crystal  space group  system  method  remark  ΔE_sub [eV]
VTi2Zr2N5  R-3m, #166  substitutional Hf impurity at the Zr site (Hf_Zr), 1-in-8 replacement  MACE-MPA-0 (machine-learned potential)  -  -0.32
c-Zr3N4  I-43d  Pb substituting for Zr, 1 in 12  HSE06 hybrid DFT  -  8.09
Ga4N3P  Pm, #6  substitutional As impurity at the N site (As_N) (site 3 of 3), 1-in-12 replacement  SevenNet-0+D3(BJ) (machine-learned potential)  -  1.25
Y6Si2SbTe3  P-1  Ga substituting for Si, 1 in 6  DFT (PBEsol)  -  0.79
ordered Sn0.5Ge0.1875Si0.3125  Pm, #6  substitutional As impurity at the Sn site (As_Sn) (site 2 of 8), 1-in-16 replacement  OFR2  doubtful: it includes the strain energy of another functional's geometry  0.12
indium gallium zinc oxide  R3m, #160  substitutional Hf impurity at the Zn site (Hf_Zn), 1-in-4 replacement  PET-MAD-S 1.6 (machine-learned potential)  -  -2.02
In5P2AsSb2  Cm  Si substituting for P, 1 in 6  WC  doubtful: it includes the strain energy of another functional's geometry  1.20
Al4Pd3Ca2Ge  P-4m2, #115  substitutional Y impurity at the Ca site (Y_Ca), 1-in-8 replacement  PET-MAD-S 1.6 (machine-learned potential)  -  -0.53